First-principles data

Crystal; Case; Method; Remark; Result
alpha-gallium mononitride; In–vacancy pair moving on the Ga sublattice, path: the lowest for long-range travel within one plane, charge -3; r²SCAN; "a rival form or path lies close; not checked against measurements"; "volume of migration, defined as +∂E_m/∂p -2.7 Å^3; ∂E_m/∂ε_biax in the (001) plane, tensile strain positive 62 meV/%; (∂E_m/∂ε)_min over orientations, uniaxial stress along [100], tension positive -38 meV/%; largest (most positive) strain coefficient of the migration energy among orientations, under uniaxial tension along [100] 127 meV/%"
gas-phase dissociation Si(O)Me2⁻ → Si(O)Me + CH3⁻; -; ωB97M-V//ωB97X-D3(BJ); not checked against measurements; dissociation energy at 0 K 3.86 eV
ion-pair production in the gas phase (e + SbClBr → SbCl⁺ + Br⁻ + e); -; PBE0-D3(BJ)//ωB97X-D3(BJ); not checked against measurements; thermochemical onset at 0 K 7.91 eV
Si(100)-(2×1) slab with one OH at the same end of every dimer in a row and one H at the opposite end; "O atom (in C2H4O; bonded to C, and to Si of the surface) of reacted MeCHO (inserted into a surface Si-Si bond), adsorbate coverage of 0.85 per nm²"; HSE06 ΔSCF on r2SCAN+rVV10 geometries; other products may be lower; E_B(O 1s) (adsorbate-free surface E_vac = 0, calibrated to one experimental line) 536.08 eV
initially bare anatase TiO2(101), after adsorbing 2.6 HF per nm²; 1.16 nm² cell; rev-vdW-DF2//r2SCAN+rVV10; -; modification-induced vacuum level shift, measured against the potential deep inside the slab 0.04 eV
scission of surface-bound CH₃N(CH₃)CHC into surface-bound N(CH₃)₂ and CHC on the Al/Ni termination of NiAl(110); -; r2SCAN+rVV10//rev-vdW-DF2; the same calculation in rev-vdW-DF2 missed its lab check; transition-state energy relative to the adsorbed reactant 1.23 eV
wurtzite GaN with Dy on 16.7% of the cation sites; stress-free, one quasi-random Ga40Dy8N48 cell, uniform polarization reversal through the layered hexagonal structure; r²SCAN; not checked against measurements; "activation barrier for ferroelectric switching 372.5 meV per formula unit; ΔE(reversed − initial), same dopant site occupancy 3.2 meV per formula unit; P_sp (half the switching charge along c) 120.7 μC/cm²"
BaTiO₃ (perovskite, 8 f.u. cell, 1 Sn in place of Ti); sp. gr. R3m, zero applied stress; DD-PBE0 on r2SCAN+rVV10 geometries; not checked against measurements; theoretical E_gap 4.1 eV
TiN(001)/amorphous HfO₂/TiN(001) with an excess of 5.2 O atoms nm⁻²; "Ti atom (bonded to 5 N at 1.93 to 2.12 Å; 2.4 Å from the defect's centre; 0.3 Å into the electrode from the electrode's outer plane) at an O vacancy (2.1 Å into the amorphous HfO2 from the electrode's outer plane) in a stack"; PBEsol ΔSCF on r2SCAN geometries; "atoms' shifts narrowly missed their lab check; one small model of the interface; the stack has a lower, rebuilt form"; "Ti 2p3/2 core-level binding energy referenced to E_F and calibrated against one experimental peak 455.72 eV; Ti 2p core-level shift (CLS) referenced to the mean binding energy within the electrode in the absence of the defect 0.21 eV; Ti 2p binding energy shift due to initial-state effects, relative to the line averaged over the electrode interior before the defect is introduced 0.18 eV; contribution of final-state effects to the titanium 2p XPS shift from the mean peak position inside the electrode of the defect-free system 0.03 eV"
freestanding (110)-oriented tetragonal Hf₀.₅Zr₀.₅O₂ (P42/nmc) thin film with a thickness of 8 cation layers; orientation given in the axes of a 3.6 × 3.6 × 5.2 Å cell, Hf planes alternating with Zr planes, 2 H₂O per surface, in-plane cell area 26 Å²; PBEsol on r2SCAN+rVV10 geometries; "not checked against measurements; it may have no barrier to the lower form; only metastable"; relative energy ΔE taking the bulk m-phase (P21/c) and isolated H₂O at 0 K as zero 42.6 meV per cation
O-deficient site (V_O) with added Cl close to the a-Al₂O₃/a-InGaZnO₄ interface; a-Al₂O₃ side of interface 1, d = 5.1 Å; HSE06; "one site in one model; a nearby site is lower; a lower state of another sort isn't counted; a lower structure may be missing; not checked against measurements"; "E_b(Cl) at E_F = E_V of a-InGaZnO₄ (vs. free Cl atom, E_b > 0 means bound) 0.32 eV; energy released on binding a free Cl atom, with the Fermi level at mid-gap of amorphous InGaZnO₄ 1.63 eV; binding energy with respect to atomic Cl (positive = exothermic binding) at E_F = E_C of amorphous InGaZnO₄ 2.94 eV"
Si on Hf's site in a stack of amorphous HfO2 and amorphous SiO2 between TiN(001) electrodes with 1.7 more O per nm²; 3.4 Å from the electrode's outer plane at interface 1 (with the amorphous HfO2), in the amorphous HfO2, at a site bonded to 1 N + 6 O, 8.6×10¹³ per cm²; PBEsol; "one site in one model; not checked against measurements"; formation energy ΔE_form at μ_e = electrode Fermi energy (reference phases: Si and HCP Hf) 2.95 eV